DFT-HSE06 run on gallium mononitride (GaN), (B_Ga–V_Ga) defect complex, charge 0, spin 3/2, about C1 symmetry, nucleus: N with 3 Ga at 1.92 to 1.93 Å, 3.61 Å from the atom with the most spin finished: l = 1 component of the spin population in the atom's PAW sphere = 0.519 electrons
TASK on r²SCAN geometries run on Si₃Ge (P-4m2) with a substitutional Ga concentration of 3.8×10²⁰/cm³ (1.04% of Si lattice sites), ordered alloy, periodic array of neutral dopants, site beside 2 Si and 2 Ge, at the undoped r2SCAN lattice, site symmetry mm2, no spin-orbit coupling (remark: the same calculation in HSE06 missed its lab check; another form is close in energy, and other methods may prefer it) finished: m_opt (pristine host, rigid-band model, equal hole density) = 0.295 m_0, unscreened plasmon energy of the undoped host at matched hole density in the rigid-band approximation (RBA) = 1.33 eV
PBE0-D3(BJ) run on gas-phase reaction Ga(guan)3 → Ga(guan)2 + guan, guan: N,N'-diisopropyl-2-dimethylamidoguanidinato finished: shortest Ga-N bond length to the leaving ligand in the reactant = 2.066 Å, longest Ga-N(leaving ligand) distance in the reactant geometry = 2.110 Å, cumulative Wiberg-Mayer bond order of the leaving ligand to the remaining fragment = 0.90, q_Bader(leaving ligand) in the reactant = -0.62 e, electronic dissociation energy to unrelaxed fragments = 437 kJ/mol
RPBE on r²SCAN+rVV10 geometries run on Zn on pristine free-standing 1L h-BN (single atom) (remark: not checked against measurements) finished: energy barrier for passing through the monolayer from the landing site = 8.08 eV
ωB97M-V//ωB97X-D3(BJ) run on gas-phase dissociation Me2S → CH3SCH2 + H, parent molecule: dimethyl sulfide (remark: not checked against measurements) finished: dissociation energy at 0 K = 3.95 eV
r²SCAN + Landauer transport run on (433) twinning boundary of C11b MoSi₂ (remark: this method missed its lab check on pure metals' clean boundaries; sensitive to the cell, as the crystal has few channels) finished: area-normalized resistance = 15.8 fΩ m², mean electron reflection probability = 65.5 %, Landauer–Büttiker conductance per unit area = 0.04145 ×10¹⁵ S/m²
r²SCAN+rVV10//rev-vdW-DF2 run on cyclo[C(CCH₃)CCHCHCH](ads) on NiSi(111), Ni/Si-terminated (remark: the same calculation in rev-vdW-DF2 missed its lab check) finished: formation energy relative to CH₄(g) and H₂(g) = 7.92 eV
r²SCAN+rVV10 run on amorphous Si₃N₄ with NH₂ and NH surface densities of 4.3 and 4.3 nm⁻², etch step (*N)2(*NH)Si(NH2) + HF(g) → (*N)2SiF(NH2)···*NH2 (HF adding across the Si-N back bond (to *NH), with a neighbouring group of the surface as the proton's relay), at the Si that starts bonded to N at 1.71, N at 1.71, N at 1.81 and N at 1.85 Å, 1.16 nm² cell (remark: not checked against measurements; one patch of a glass that a learned potential made; one site of one small amorphous model; the surface is metastable, as it has a lower form) finished: adsorption energy E_ads before reaction (negative = exothermic) = -0.88 eV
PBEsol ΔSCF on r²SCAN geometries run on InGaZnO4 (space group P2/m), W on In's site next to interstitial O, Ga and Zn ordered in rows, charge +3, on the In site with 6 O at 2.17 to 2.23 Å and the O site with 1 Ga at 1.94 Å and 3 In at 2.21 to 2.23 Å, atom: W with 7 O at 1.88 to 2.24 Å, part of the defect (remark: such values missed their lab check, which had only other elements; less sure, as charge may have moved towards the hole) finished: ΔE_B(W 4f) relative to W_Ga (q = +3) = -0.24 eV
DFT-r2SCAN run on amorphous oxide with a metal composition of In:Ga:Zn = 2:1:2, O atom (bonded to 1 In, 1 Ga and 1 Zn; 2.43 Å from the defect) at an O vacancy (charge 0; the missing O was bonded to 1 In and 2 Ga; nearest metals Ga at 1.6 Å, Ga at 1.6 Å, In at 2.7 Å, Ga at 3.2 Å and Zn at 3.3 Å) (remark: such values missed their lab check; a learned potential made the glass) finished: oxygen-17 quadrupolar coupling C_Q = 3.93 MHz, η_Q = 0.48
DFT-HSE06 run on alpha-quartz silicon(IV) oxide (space group P3₂21), (Mg_Si–Hᵢ) defect complex, charge 0, spin 1/2, about C1 symmetry, nucleus: O with 1 Si at 1.62 Å and 1 Mg at 1.87 Å, 2.61 Å from the atom with the most spin finished: smallest-magnitude principal value of the ¹⁷O hyperfine tensor = 33.3 MHz, principal component of A(¹⁷O) with the second-largest magnitude = 34.4 MHz, largest-magnitude principal value of the ¹⁷O hyperfine tensor = -185 MHz, core-polarisation term of the isotropic ¹⁷O HFCC = 61.1 MHz
DFT-r2SCAN run on 4H-carborundum, (P_Si–V_Si) defect complex, 4H polytype, charge -3, on the Si site with 4 C at 1.88 to 1.89 Å and the Si site with 4 C at 1.89 to 1.90 Å, atom: C with 3 Si at 1.77 Å, 2.1 Å from the defect finished: ground-state q_Bader(C) = -2.65 e, Bader charge difference Δq of C (defective minus pristine crystal) = 0.08 e
ωB97M-V/C-PCM//B3LYP-D4 run on aqueous scission of the silicon–nitrogen bond in Si(OH)₃-NHBH₂ (a molecular model for SiBN) by HF in the presence of H₃O⁺, 3 further explicit waters, etchant at 1 mol/L, its parts already together, associative path (remark: this method missed its lab check) finished: ΔG of the reactant complex vs. separated reactants (25 °C) = 29.0 kJ/mol, Gibbs free energy of the first transition state (Si-F bond formation and 3 H transfers) relative to the separated reactants at 25 °C = 71.8 kJ/mol, G(first intermediate, adduct) − G(separated reactants) at 25 °C = 18.4 kJ/mol, G(TS2, 2 H transfers) − G(separated reactants) at 25 °C = 62.9 kJ/mol, Gibbs free energy of the second intermediate (adduct) relative to the separated reactants at 25 °C = 49.1 kJ/mol, relative Gibbs energy of intermediate 3 (adduct, 25 °C, separated reactants = 0) = 23.4 kJ/mol
r²SCAN+rVV10 run on polar o-phase (Pca21) HfO₂ (001) layer between two grounded Si-terminated WSi₂ (001) contacts, 8 cation planes thick, tetragonal WSi2 strained to fit the film, abrupt single-domain model, polarization counted from cubic fluorite, at the interface that the polarization points away from (remark: not checked against measurements) finished: area-normalised count of contacts from film hafnium to electrode silicon = 9.6 per nm², closest Hf(film)···Si(electrode) contact = 2.75 Å, average contact length d_avg from hafnium in the film to silicon in the electrode = 3.10 Å, area-normalised count of contacts from film hafnium to electrode tungsten = 1.9 per nm², closest Hf(film)···W(electrode) contact = 4.04 Å, average contact length d_avg from hafnium in the film to tungsten in the electrode = 4.04 Å
harmonic transition-state theory on RPBE//rev-vdW-DF2 run on Ti(NH₂)Br* + H* -> Ti(NH₂)* + HBr* on N/Ti-terminated TiN (100) (remark: freeing the products takes more than this barrier; a lower minimum lies just before the saddle; a reactant or product has no intact minimum) finished: log10 of the forward rate constant in site⁻¹ s⁻¹ at 200 °C and unit coverages = -14.7, log10 of the forward rate constant in site⁻¹ s⁻¹ at 300 °C and unit coverages = -9.8, log10 of the forward rate constant in site⁻¹ s⁻¹ at 400 °C and unit coverages = -6.3
r²SCAN+rVV10 run on AlMe2(OiPr) adsorbed on hydroxylated α-Al2O3(0001), with 15.3 bridging OH per nm², coverage 0.73 per nm², intact (remark: not checked against measurements; counts from the monomer, though the vapour can be largely dimers) finished: E_ads (negative for stable adsorption) = -2.25 eV
r²SCAN with HSE06 band edges run on GeSi3 (space group P-4m2), Ca on Ge's site, an ordered alloy, in the growth that favours it most, with chemical potentials relative to the elements of -1.65 eV for Ca and 0 eV for Ge (remark: not converged with the cell's size; not checked against measurements) finished: formation energy in the +1 charge state with the Fermi level at the valence band maximum = 4.40 eV, formation energy in the -1 charge state with the Fermi level at the valence band maximum = 5.08 eV, formation energy in the -2 charge state with the Fermi level at the valence band maximum = 5.91 eV
rev-vdW-DF2 run on CH4 adsorbed on Si-terminated Mo3Si(110) finished: ΔZPVE on adsorption = 0.01 eV, net adsorbate charge (Bader partitioning of the electron density) = -0.03 e, work function change upon adsorption at one adsorbate per 1.35 nm² = -0.06 eV, highest harmonic vibrational frequency of the adsorbate = 3054 cm-1
transition-state theory on rev-vdW-DF2//r²SCAN+rVV10 run on pristine Ru(0001), reaction C2H3O2* → CH3* + CO2 at a full inhibitor layer of acetic acid (bound by AcOH → C2H3O2* + ½ H2; 7.6 per nm²), 1.57 nm² cell (remark: r2SCAN+rVV10 missed its lab check on layers' densities and losses; faster ways of decomposing weren't searched; other bonds change too; with estimated vibrations) finished: log₁₀ of the net reaction rate per surface site (s⁻¹) at 150 °C, side reactions ignored = -22.6, log₁₀ of the net reaction rate per surface site (s⁻¹) at 250 °C, side reactions ignored = -15.8, log₁₀ of the net reaction rate per surface site (s⁻¹) at 350 °C, side reactions ignored = -11.2, log₁₀ of the net reaction rate per surface site (s⁻¹) at 450 °C, side reactions ignored = -7.8
DFT-HSE06 run on F on O's site in amorphous In-Ga-Zn oxide (In:Ga:Zn = 5:1:3), at an O site originally bonded to In at 2.07 Å, Zn at 2.15 Å, In at 2.23 Å, In at 2.34 Å, Fermi level at the conduction band minimum, against ½F2 and ½O2 (remark: a learned potential made the glass; not checked against measurements; one site in one model; may include the glass's own relaxation; includes a lasting rearrangement of the glass) finished: formation energy in charge state -1 = 0.30 eV
DFT-HSE06 run on substitutional N at the O site in a-InGaZnO with In:Ga:Zn = 4:2:3, at an O site originally bonded to In at 2.05 Å, In at 2.10 Å, In at 2.11 Å (remark: a learned potential made the glass; not checked against measurements, and a related check on crystals missed; a single hole may be bound too weakly; one site in one model) finished: effective correlation energy U_eff = 0.97 eV
DFT-r2SCAN run on a regular Si-Si bond near the interface of SiO2 on Si0.5Ge0.5(001) strained to Si, 1.6 Å into the Si0.5Ge0.5 from interface 1, total charge 0, reaction: among the atoms of Si-Si + H2O, a step that breaks Si-Si and O-H and forms Si-O, Si-H and Si-O (remark: one path at one site in one model; a more direct path may be much lower; only H's modes are counted; not checked against measurements) finished: ΔE_ZPE‡ (forward, H) = -0.168 eV, ΔE_ZPE‡ (forward, D) = -0.119 eV, change in reverse barrier height due to zero-point energy, H case = -0.062 eV, zero-point shift of the backward barrier, ²H = -0.044 eV, reaction ZPE change, products minus reactants, with ¹H = -0.106 eV, ΔZPE of reaction for D = -0.075 eV
HSE06 ΔSCF run on SiO2 on the polar faces of GaN, N atom (bonded to 4 Ga at 1.91 to 2.08 Å; 2.3 Å from the defect's centre; 3.3 Å into the GaN from the interface at the N face (000-1) of GaN) at interstitial H (charge -1; 2.0 Å into the GaN from the interface at the N face (000-1) of GaN) in a stack (remark: atoms' shifts narrowly missed their lab check; one small model of the interface) finished: N 1s XPS chemical shift relative to the average binding energy inside defect-free GaN = -0.69 eV
rev-vdW-DF2 run on the reaction MoF5* + B* → MoF4* + BF* on Mo(110) precovered with 23.2 B per nm², 1.12 nm² cell (remark: this method missed its lab check on clean surfaces' barriers; an adsorbed state may be short-lived; a ligand has nearly left the adsorbed molecule; the barrier may be too high, as the path starts above the reactants' lowest state; only an estimate, as no saddle converged) finished: E_a,rev (from separately adsorbed products) = 2.65 eV
ωB97M-V//ωB97X-D3(BJ) run on gas-phase dissociation MoCp2Br⁻ → MoCp2 + Br⁻ (remark: not checked against measurements) finished: dissociation energy (T = 0 K) = 0.76 eV
DFT-r2SCAN run on (O₂)_i in amorphous In–Ga–Zn–O (In:Ga:Zn = 2:1:1), at a site beside a void where it rests at charge 0 as a triplet O2 molecule, with O bonded to no metal, and O bonded to no metal, Fermi level at the conduction band minimum, against O2 gas (remark: a learned potential made the glass; not checked against measurements, and a related check on crystals missed; without dispersion; one site in one model) finished: formation energy in charge state 0 = -0.17 eV, formation energy in charge state -1 = -0.32 eV
rev-vdW-DF2//r²SCAN+rVV10 run on initially bare wurtzite ZnO(101̄0) after O → 2 Br substitution of 6.0 O per nm², reaction O(surface) + Br2(g) → 2 Br(surface) + 1/2 O2(g), 1.34 nm² cell (remark: not checked against measurements) finished: average reaction energy from zero to this coverage = -0.50 eV
B2GP-PLYP-D3(BJ)//ωB97X-D3(BJ) run on gaseous Pd(OH)2, name: dihydroxopalladium (remark: not checked against measurements) finished: vertical ionization potential = 10.24 eV, adiabatic ionization energy = 9.99 eV, vertical first electron affinity = 2.39 eV, EA_adiab = 2.55 eV, E(neutral) − E(anion) at the anion's equilibrium geometry = 2.73 eV
HSE06 on r²SCAN geometries run on amorphous oxide with a metal composition of In:Ga:Zn = 1:3:2, O vacancy (charge +1; the missing O was bonded to 1 Ga and 3 Zn; nearest metals Zn at 1.4 Å, Ga at 1.6 Å, Ga at 3.2 Å, Zn at 3.2 Å and Ga at 3.6 Å) (remark: not checked against measurements; a learned potential made the glass; this form is never the stable one in HSE06) finished: standard deviation σ of the entire In, Ga and H hyperfine pattern in ESR = 40.7 mT, standard deviation of the full EPR spectrum due to In, Ga and H hyperfine splittings excluding the largest-contributing nucleus = 2.1 mT, spin PR (fraction of the ~170-atom supercell) = 0.039
DFT-r2SCAN run on gallium monoarsenide (GaAs) (space group P6₃mc), (101̄0) IDB*, repeated every 31 Å (remark: not checked against measurements; a shift away from the gap comes only from the repetition) finished: calculated decrease in band gap = -0.035 eV, VBM shift relative to the perfect crystal = -0.011 eV, CBM shift relative to the perfect crystal = 0.024 eV
ωB97M-V//ωB97X-D3(BJ) run on gas-phase dissociative electron attachment e⁻ + HfCpMe2 → HfCpMe + CH3⁻ (remark: not checked against measurements; spin-contaminated) finished: thermochemical threshold at 0 K = 3.04 eV
r²SCAN ΔSCF on HSE06 geometries run on SiO2 on diamond(111), mean line of the regular C atoms inside the diamond in a stack (remark: one small model of the interface) finished: core-level C 1s binding energy (from the valence band maximum of diamond, calibrated to one measured line) = 284.87 eV